Simulation summary

r2SCAN run on monoclinic IrMgLa₂O₆ (space group P2₁/c) finished: bulk modulus = 159 GPa
RPBE run on Ti3GaO (space group Pm-3m), (100) surface, slab: large finished: adsorption energy of H by RPBE = -0.42 eV
r2SCAN+rVV10 run on tetragonal InNbRh₂ (space group I4/mmm) finished: net moment = 0.00 μB/atom
r2SCAN run on tetragonal Zn₉Ni₂Tb (space group I4₁/amd) finished: energy of formation = -0.30 eV/atom